Calculated properties

Q: What does PW91 give for C40 NbSi2 (P6222) (remark: doubtful: it includes the strain energy of another functional's geometry)?
A: The energy of formation is -0.50 eV per atom.
As measured, NbSi2 (P6222) has a formation enthalpy of -138 kJ/mol (298 K).

Task: estimate the LAK result for Zr3ScB2C4 (Amm2) (remark: doubtful: it includes the strain energy of another functional's geometry).
Answer: energy of formation -0.68 eV per atom

Q: What does DFT-LDA give for SnPb2Ge3 (I-4m2) (remark: doubtful: it includes the strain energy of another functional's geometry)?
A: The energy of formation is 0.22 eV per atom.

Q: What does PW91 give for ordered CdTe0.75Se0.25 (P63mc) (remark: doubtful: it includes the strain energy of another functional's geometry)?
A: The energy of formation is -0.50 eV per atom.

Task: estimate the PBE+D3(BJ) result for ordered Mg0.25Cd0.5Zn0.125Hg0.125Te (Imm2) (remark: doubtful: it includes the strain energy of another functional's geometry).
Answer: energy of formation -0.42 eV per atom

Task: estimate the DFT (PBEsol) result for TiVGe2Si2 (F222).
Answer: energy of formation -0.48 eV per atom

Task: estimate the rev-vdW-DF2 result for MnFePtNi (P4mm) (remark: doubtful: it includes the strain energy of another functional's geometry).
Answer: energy of formation -0.07 eV per atom

Task: estimate the MACE-MPA-0 (machine-learned potential) result for Co2AsI (P-6m2).
Answer: energy of formation 0.08 eV per atom

Task: estimate the PET-OMat-S (machine-learned potential) result for Cs2PbGeI4Br2 (I4/mmm).
Answer: energy of formation -1.14 eV per atom

Task: estimate the DFT-LDA result for a sheet of WTeSe (Pm) (1 layer) (remark: doubtful: it includes the strain energy of another functional's geometry).
Answer: energy of formation -0.26 eV per atom

Q: What does DFT (PBE) give for HfNi4As2 (P42/mnm)?
A: The energy of formation is -0.49 eV per atom.

Q: What does MACE-MPA-0+D3(BJ) (machine-learned potential) give for HfZrCl8 (P2)?
A: The energy of formation is -2.04 eV per atom.

Task: estimate the MACE-MPA-0 (machine-learned potential) result for FePtPd2Ni2 (C2).
Answer: energy of formation -0.05 eV per atom

Task: estimate the DFT (PBE) result for GeBiSbTe4 (P2).
Answer: energy of formation -0.06 eV per atom

Task: estimate the rev-vdW-DF2 result for a sheet of CdNi2Br6 (C2/m) (1 layer).
Answer: energy of formation -0.69 eV per atom

Task: estimate the r2SCAN meta-GGA result for tetragonal SrZrO3 (I4/mcm).
Answer: energy of formation -3.64 eV per atom
As measured, SrZrO3 (Pnma) has a formation enthalpy of -1767.3 kJ/mol (298 K).